oxygen at the Σ13 (510)[001] symmetric tilt boundary of body-centered cubic Mo, most stable site, one solute atom per 0.76 nm² | DFT-r2SCAN | distance between the oxygen solute and its closest molybdenum neighbor: 1.98 Å | Bader charge on the O solute atom: -1.22 e | site volume of the O solute from Voronoi tessellation: 12.7 Å3